First-principles data

compound	symmetry	theory	mean atomic volume [A^3/atom]
MgPbO2	P4mm	rev-vdW-DF2	17.5
Lu2O2S	P-3m1	DFT (PBE)	15.4